Simulation summary

Formula & Case & Functional & Remark & Initial-state La 3d core-level binding energy shift relative to the pristine crystal for an atom 2.7 Å from the defect center [eV] & Initial-state Al 2p core-level binding energy shift relative to the pristine crystal for an atom 2.8 Å from the defect center [eV] & La 3d binding-energy shift from the defect-free crystal in the initial-state approximation (average of 2 atoms 2.8 Å from the defect center) [eV] & Initial-state La 3d core-level binding energy shift relative to the pristine crystal for an atom 2.9 Å from the defect center [eV] & Initial-state La 3d core-level binding energy shift relative to the pristine crystal for an atom 3.9 Å from the defect center [eV] \\
\hline
rhombohedral LaAlO3 & nearest-neighbor V_O–Mg_Al pair, charge -1 & DFT-r2SCAN & such values missed their lab check, which had only other elements & -0.28 & -0.11 & -0.36 & -0.41 & -0.06 \\